{"formula": "elementary step Ru(CH2CHCH2)2* + * → Ru(CH2CHCH2)* + CH2CHCH2* on Ru(0001)", "xc": "optB88-vdW//rev-vdW-DF2", "remark": "this method puts whole depositions too far uphill", "energy of reaction with all species adsorbed separately [eV]": -0.17}
{"formula": "clean molybdenum (110) surface", "case": "reaction MoOCl4 → MoOCl3* + Cl* at a full inhibitor layer of ethanol (bound by EtOH → C2H5O* + ½ H2; 5.9 per nm²), 1.54 nm² supercell", "xc": "r2SCAN+rVV10", "remark": "not checked against measurements; a product has no bond to the surface, and might desorb; the inhibitors move aside, over an unknown barrier", "E(adsorbed products) − E(separated reactants) [eV]": -3.38}